HISS + transition-state theory with r2SCAN prefactors run on oxygen vacancy (V_O) in a-InGaZnO₄, structure 4, 168 atoms per cell (remark: a learned potential made the glass; not checked against measurements) finished: log10(D [cm²/s]) (q = +2, T = 100 °C) = -23.9, log10(D [cm²/s]) (q = +2, T = 200 °C) = -19.0
HSE06 run on monoclinic HfO2 in P21/c, Nb on Hf's site next to Sc on Hf's site, charge -1, spin 1/2, about C1 symmetry, nucleus: Nb with 7 O at 1.96 to 2.28 Å, part of the defect and with the most spin (remark: transition-metal guests' couplings missed their lab check; much of the isotropic part may be the PAW potential's error; the PAW potential put a test molecule's isotropic part far off; the orbital term is left out, and may be large) finished: smallest-magnitude principal value of the ⁹³Nb hyperfine tensor = -25.1 MHz, intermediate-magnitude principal value of the ⁹³Nb hyperfine tensor = -359 MHz, largest-magnitude ⁹³Nb A-tensor eigenvalue = -366 MHz, core-polarisation contribution to A_iso(⁹³Nb) = -49.6 MHz
rev-vdW-DF2 run on CH₃CH(CH₃)OH* dissociation to CH₃CH(CH₃)O* and H* on Ir(111) with 1.9 preadsorbed methylcyclopentadienyl groups per nm², 1.61 nm² surface supercell (remark: this method missed its lab check on clean surfaces' barriers) finished: transition-state energy relative to the adsorbed reactant = 0.58 eV
r2SCAN+rVV10 run on antipolar Pbca-ZrO₂ with 6.25% of the host cations replaced by indium and 1.56% of the oxygen sites left vacant to compensate, epitaxially strained to the (111) plane of the polar phase at -2% biaxial strain, in its own lowest-energy orientation, single Zr₃₀In₂O₆₃ SQS finished: effective coordination number of In = 6.3, mean bond length of indium atoms = 2.172 Å, effective coordination number of Zr = 6.7, mean bond length of zirconium atoms = 2.134 Å, effective coordination number of O = 3.4, mean bond length of oxygen atoms = 2.134 Å
r2SCAN+rVV10 run on amorphous La2Si2O7, one Ne atom, at one cell's bottleneck, in a ring of 2 La, 3 Si and 5 O atoms, centred 0.88 Å from the nearest atom of the undisturbed glass, closest contact Ne to Si 2.48 Å (remark: a learned potential made the glass; bonds of the glass change) finished: hop length = 5.2 Å, maximum net displacement of a glass atom in the jump over the barrier = 1.6 Å, single-jump E_a from the less stable side (coarser settings) = 1.21 eV, migration energy E_m for that individual jump from its deeper side, computed with coarser settings = 1.34 eV
rev-vdW-DF2//r2SCAN+rVV10 run on GaMe3 adsorbed on α-cristobalite SiO2(101) with 4.9 OCH3 per nm², coverage 0.61 per nm², reacted: split into GaC2H6 (on O) and C2H6 (with CH3 from the surface, unbound), 1 Ga-C bond opened (remark: not checked against measurements; other products may be lower) finished: E_ads for reactive adsorption from the gas phase (negative if exothermic) = -2.11 eV
RPBE//r2SCAN+rVV10 run on otherwise H-passivated Si(001)-(2 × 1) surface, reaction GeH3SiH3(g) → GeH2SiH3* + H* (dissociative adsorption) at the two atoms of one dimer (bare Si and bare Si), 2.36 nm² surface cell (remark: not checked against measurements) finished: reactant E_ad (negative for exothermic adsorption) = 0.08 eV, E_rxn of the product vs. separated reactants = -1.78 eV
r2SCAN run on wurtzite GaN in P63mc, Mn on Ga's site next to a vacancy of N, net spin 4 μB at charge +3 and 3 μB at charge +2 (remark: the spin is unsure; one charge would lose its carrier to a band; from an extrapolated curve; such barriers missed their lab check, and real ones can be far lower) finished: E_b,n (classical, CC diagram, q = +3 before capture) = 2.31 eV, non-radiative electron-capture barrier by Marcus theory, starting from charge state +3 = 1.31 eV, Marcus barrier height for hole trapping at the defect with charge +2 = 0.31 eV
r2SCAN-D4/SMD//B3LYP-D4 with 12 explicit outer waters run on aqueous 1:1 reaction between [Ge(C₂O₄)₂(OH)₂]²⁻ and neutral C₂H₂O₄ yielding [Ge(C₂O₄)₃]²⁻ with loss of 2 H₂O, ligand, in any protonation state: oxalate (remark: not checked against measurements, and ωB97M-V/SMD's mean absolute error on binding constants is 2.5 log units) finished: decimal logarithm of the equilibrium constant K at 25 °C = 0.2
PBEsol run on hydroxylated monoclinic ZrO₂(1̄11) (bridging OH density 4.5 nm⁻²), band of the bend of OH bonded to Hf and two Zr (the lower in wavenumber of 2 such; one mode per cell) at the reacting site after the step O-H* + O-HfCl3* → (O)2HfCl2* + HCl (earlier: HfCl4 binds at O-H and loses Cl as HCl), 1.3 nm² supercell (remark: such values missed their lab check in r2SCAN+rVV10; the product may have lower forms) finished: harmonic vibrational frequency = 578 1/cm
LDA on r2SCAN+rVV10 geometries run on 6-cation-layer free-standing (101̄0) slab of hexagonal wurtzite ZnO (P63mc), 2×1, bare, 1 Ca for Zn per cell (34 Å²), dopants in the topmost cation layer (remark: the same calculation in r2SCAN+rVV10 missed its lab check) finished: ΔE_seg(Ca) relative to the middle of the film, < 0 if favorable = -0.362 eV per Ca
ωB97M-V//ωB97X-D3(BJ) run on gaseous RhOCl(PF3)2 (remark: the singlet is spin-contaminated, so the true gap may be twice this; a species has a lower, rearranged form) finished: E_S − E_T = 29.5 kJ mol⁻¹